CrCoPt₆ (No. 99), (001) biaxial strain, ε = +2% by r2SCAN -> magnetic moment 0.00 μB per atom
VPt₂Al₄ (No. 166) by vdW-DF2 (remark: not the ground state) -> magnetic moment 0.00 μB per atom
LaNiO₆Br (No. 149), parallel spins by PBEsol+SOC -> magnetic moment 0.22 μB per atom
VPt2S2Se4 (P-3m1), spins ferromagnetic by r2SCAN -> magnetic moment 0.15 μB per atom
vanadium(IV) oxide (No. 225), keeping the WO₂ lattice by PBEsol -> magnetic moment 0.33 μB per atom
Mn₂CoGa₃ (No. 123) by r2SCAN -> magnetic moment 0.00 μB per atom
MgMnCl6 (P312) by TASK -> magnetic moment 0.38 μB per atom
Co₂Pd₂Ni₃ (No. 12) by PBEsol -> magnetic moment 0.89 μB per atom